Simulation summary

Formula; Space group; Case; Functional; Remark; Result
a-SiO2 slab with 4.1 surface OH per nm²; -; "reaction O-H* + MoCl5 → O-MoCl4* + HCl at a full inhibitor layer of 1,3-dimethylimidazol-2-ylidene (bound by IMe + H* → C5H9N2*; 0.7 per nm²), lateral cell area 1.45 nm², under 10 Pa of gas"; transition-state theory on optB88-vdW//r²SCAN+rVV10; "not checked against measurements; one patch of a glass that a learned potential made; the slab has a lower form; with estimated vibrations"; "common logarithm of the net per-site reaction rate in s⁻¹ at 250 °C, competition from other reactions ignored -4.2; common logarithm of the net per-site reaction rate in s⁻¹ at 400 °C, competition from other reactions ignored -0.3; common logarithm of the net per-site reaction rate in s⁻¹ at 550 °C, competition from other reactions ignored 1.5"
gas-phase ZnF(NH2) fragmenting into Zn(NH2) and atomic fluorine; -; -; B2GP-PLYP-D3(BJ)//ωB97X-D3(BJ); not checked against measurements; bond cleavage energy at 0 K 5.37 eV
bare Mo(110); -; "reaction C5H14NSi* + H2O → SiMe3(NMe2) + OH* at a full inhibitor layer of (dimethylamino)trimethylsilane (bound by SiMe3(NMe2) → SiC5H14N* + ½ H2; 2.0 per nm²), 1.54 nm² cell, gas at 10 Pa"; transition-state theory on rev-vdW-DF2//r²SCAN+rVV10; "r2SCAN+rVV10 missed its lab check on layers' densities and losses; includes a rearrangement of the surface"; "Arrhenius parameter E_a for the rate constant from the adsorbed state at 250 °C 0.41 eV; base-10 logarithm of the unimolecular rate constant from the adsorbed state in s⁻¹ at 250 °C 8.7"
bare amorphous InGaZnO4; -; Si atom (bonded to 2 H and 2 I, and to O of the surface) of intact adsorbed SiH2I2, coverage 0.86 per nm²; PBEsol ΔSCF on r²SCAN+rVV10 geometries; "its lab check passed, but had no case like this; one small patch, and a learned potential made the glass; at best metastable, as a reacted form is lower"; Si 2p3/2 XPS binding energy referred to the vacuum level of the surface before adsorption and calibrated to a single measured peak 107.92 eV
O interstitial in amorphous In-Ga-Zn-O (In:Ga:Zn = 5:1:3); -; at a site where it rests at charge 0 as a peroxide ion, with O bonded to In at 2.15 Å, In at 2.15 Å, Ga at 2.33 Å, and O bonded to Ga at 1.91 Å, In at 2.51 Å; DD-PBE0; "a learned potential made the glass; not checked against measurements, and a related check on crystals missed; a single hole may be bound too weakly; one site in one model"; effective U parameter (correlation energy) -0.61 eV
planar fault in IrAl (CsCl prototype, starting configuration 1/2[1 -1 1](2 3 1) APB, resulting shift ≈ [0.28 -0.32 0.39]); -; -; LAK + Landauer transport; "the same calculation in r2SCAN missed its lab check on pure metals' clean boundaries; it slid to another displacement vector as it relaxed; may not be converged"; "RA 5.89 fΩ m²; average electron reflection coefficient 62.5 %; specific Landauer conductance (per unit area) 0.1061 ×10¹⁵ S/m²"
Al(CH3)2ClI_ads → Al(CH3)2Cl_ads + I_ads on aluminum-terminated Al3Ta(110); -; -; r²SCAN+rVV10//rev-vdW-DF2; this method puts whole depositions too far uphill; reaction energy with each species adsorbed separately -0.49 eV
In2O3 (amorphous); -; "O atom (bonded to 3 In; 2.42 Å from the defect) at interstitial H (charge -1; as H on metal; nearest metals In at 1.9 Å, In at 1.9 Å, In at 2.6 Å, In at 2.6 Å and In at 3.8 Å)"; r2SCAN; "not checked against measurements; a learned potential made the glass; usually not the lowest form at this charge; without the cell's charged background, about 0.2 eV higher per unit of positive charge; with the core hole its sign may differ"; "O 1s binding energy shift without final-state effects, relative to the O average in the defect-free film -0.48 eV; initial-state contribution to the O 1s binding energy shift, referenced to the same atom with no defect present 0.02 eV"
Al2Pt; Fm-3m, #225; Al_Pt; PBEsol + dilute-defect thermodynamics with r²SCAN vibrations; not checked against measurements; "log10 of the equilibrium defect concentration per lattice site at 400 °C in the stoichiometric crystal -9.6; log10 c_eq (per lattice site) at 400 °C, Al-rich by 0.2 at.% -6.4; log10 c_eq (per lattice site) at 400 °C, Pt-rich by 0.2 at.% -11.3"
one H atom on free-standing graphene with a single C vacancy; -; -; RPBE-D3(0) on r²SCAN+rVV10 geometries; "r2SCAN+rVV10 missed the one such barrier measured; partly strain, at r2SCAN+rVV10's lattice constant"; "TS energy for crossing the sheet (free-atom reference) -3.61 eV; energy relative to ½ H2 (at the transition state for passing through) -1.33 eV; energy relative to an adatom on the pristine sheet (at the transition state for passing through) -2.78 eV"
diamond cubic Si; Fd-3m; interstitial Pt, charge +1, spin 1/2, about C2h symmetry, nucleus: Si with 4 Si at 2.35 to 2.37 Å, 3.75 Å from the atom with the most spin, mean of 4 alike; PBEsol on HSE06 geometries; "probably depends on the cell's size; the isotropic part lacks core polarization"; "Si-29 contact hyperfine constant -4.91 MHz; anisotropic part b of the silicon-29 hyperfine interaction (where A∥ = a + 2b) -1.43 MHz"
amorphous phase of Si2N2O; -; reaction Si-N + HF → Si-F + H-N of one molecule with one Si-N bond, one 1.73 Å Si-N bond singled out for a low TS, attacked Si center bearing 3 O and 1 N, outgoing N attached to 3 Si with its other bonds 116° and 123° from the one that breaks; rev-vdW-DF2 on r²SCAN+rVV10 geometries; "not checked against measurements; a learned potential made the glass"; reactant complex energy with respect to the isolated molecule and the empty glass -0.18 eV
a Ga dangling bond (backed by three N) with added H near the interface of SiO2 on the polar faces of GaN; -; 0.7 Å into the GaN from interface 1, the Ga face, (0001), of GaN against SiO2; HISS; "one site in one model; shallow levels aren't counted; a lower structure may be missing; the passivant doesn't stay bonded at the defect; the defect moves or rebonds away from this site; its depth differs with its charge"; "most stable defect charge state with the Fermi energy at the valence-band maximum of GaN 2 e; favored charge state under n-type-limit conditions, E_F = E_C of GaN 0.00 e"
gas-phase dissociative electron attachment e⁻ + GeMe(OH) → Ge(OH)⁻ + CH3; -; -; ωB97M-V//ωB97X-D3(BJ); not checked against measurements; thermochemical onset at 0 K 2.25 eV
bare Ru(0001); -; "surface Ru atom (bonded to 9 Ru, and to C and Si of the adsorbate; 0.1 Å above the adsorbate-free surface's top heavy atom) beside the adsorbed product of the step SiMe3* → SiMe2* + Me* (earlier: SiMe3(NMe2) dissociates at its bond to NMe2), coverage 0.99 per nm²"; r²SCAN on r²SCAN+rVV10 geometries; the product may have lower forms; "Ru Bader charge (ground state) 0.04 e; Bader charge on Ru in the core-hole state, including the charge of the hole -0.23 e"
monoclinic β-Ga2O3 (C2/m) with 4.17% of the Ga atoms replaced by Ge (1.6×10²¹ cm⁻³); -; r2SCAN cell dimensions of the dopant-free crystal, periodic neutral dopants on 4-coordinate sites with O ligands, local point group m, spin-orbit effects excluded; HSE06 on r²SCAN geometries; "not checked against measurements; another form is close in energy, and other methods may prefer it"; "v_doped/v_undoped (band velocity at the Fermi surface, supercell folding corrected) 1.03; Bloch character of the unfolded band at the Fermi energy 94 %; Ge character of the band at the Fermi surface 5.9 %; contribution of the replaced host atom to the band at the Fermi surface before doping 2.0 %"
gaseous FeO(OH)2; -; name: dihydroxooxoiron; ωB97M-V//ωB97X-D3(BJ); -; "O 2p contribution to the orbital occupied by the extra electron at the optimized anion geometry 90 %; Fe 3d contribution to the orbital occupied by the extra electron at the optimized anion geometry 8 %; rms radius of the added electron's orbital at the anion equilibrium geometry 1.2 Å"
monolayer WS2 on a polar monolayer of α-In2Se3-type Al2Se3; -; 2×2 on √3×√3 cells, rotated by 30°, the polar layer strained to fit, the polar layer's dipole towards WS2, which lies on its fourfold side; rev-vdW-DF2 with spin-orbit coupling; not checked against measurements; "valence band discontinuity (E_v of WS2 minus E_v of the polar layer) -1.158 eV; E_V − E_vac for WS2 (E_vac taken beneath the polar layer) -7.421 eV; energy of the WS2 conduction band minimum minus that of the polar layer -0.922 eV; E_C of WS2 relative to E_vac on the polar-layer side of the stack -5.814 eV"
reaction in which the F⁻ anion in water splits the Si–N bond of SiF-NH at one vertex of a Si4(NH)6 cage mimicking silicon nitride (all other vertices bearing H); -; associative attack at 1 molar etchant, with 3 more water molecules included explicitly; ωB97M-V/SMD//B3LYP-D4; this method missed its lab check; electronic energy of the product complex relative to the isolated reactants -135.6 kJ mol⁻¹
Li_i in amorphous Al3O3N; -; charge state +1, averaged over cells; DD-PBE0 on r²SCAN geometries; "not checked against measurements; a learned potential made the glass"; energy barrier to migrate 10 Å from the most stable site 2.03 eV
one added water molecule (whole or as two hydroxyls) in amorphous Ga-Zn oxide (Ga:Zn = 2:1); -; at a site beside a void where it rests at charge 0 as a whole molecule, with O bonded to Zn at 2.14 Å, Fermi level at the conduction band minimum, against water vapour; HSE06 (relaxed in HSE06); "a learned potential made the glass; not checked against measurements, and a related check on crystals missed; without dispersion; one site in one model"; formation energy at charge 0 -0.46 eV
bare Ru(0001) surface against a hydroxylated ZrO2(-111) surface of the monoclinic phase, with 4.5 bridging OH per nm²; -; initial uptake of dicarbonyl(cyclopentadienyl)(ethyl)ruthenium with no inhibitor, precursor gas at 10 Pa; transition-state theory on rev-vdW-DF2//r²SCAN+rVV10 (no better than guessing on published processes); "this method missed its lab check on sticking probabilities; first steps on ideal surfaces, not a film's selectivity; this approach missed its lab check on selectivity; uptake on Ru(0001) may be too high"; "log10 of the uptake rate ratio of Ru(0001) to ZrO2 at 150 °C 14.3; log10 of the uptake rate ratio of Ru(0001) to ZrO2 at 250 °C 11.7; log10 of the uptake rate ratio of Ru(0001) to ZrO2 at 350 °C 10.0"
gaseous Ga(C2H6Se)Cl3 (C2H6Se has SMILES C[Se]C); -; from the crystal with space group Pbcm, 4 formula units per primitive cell; rev-vdW-DF2; -; "μ 6.64 D; minimum harmonic wave number 33 1/cm; average Ga–Cl bond length 2.168 Å; average Ga–Se bond length 2.543 Å"
the gas-phase oxidative addition W(CO)5 + SiH2Cl2 → WH(SiHCl2)(CO)5; -; -; ωB97X-D3(BJ); -; "Hirshfeld stockholder charge of the first reactant's tungsten atom 0.13 e; second reactant's reacting Si–H bond length 1.47 Å; Mayer bond order (MBO) of the reactive Si–H bond in the second reactant 0.94; Hirshfeld charge on Si in the second reactant 0.35 e"